Crystal, Symmetry, Method, Effective mass of electrons [m_e]
CsPO2Cl2, Pnma, r²SCAN, 0.96